DFT results

Compound & Functional & Minimum adatom–Ti distance at the TS of the lowest-barrier hop [Å] & Saddle-point height over the outermost atom of the clean surface, lowest-energy hopping path [Å] & Absolute Hirshfeld spin moment of the adatom at the saddle point of the easiest hop [μB] \\
\hline
a single Al adatom on Ti(0001) under 1.5% of biaxial tension & DFT (PBEsol) & 2.50 & 1.95 & 0.01 \\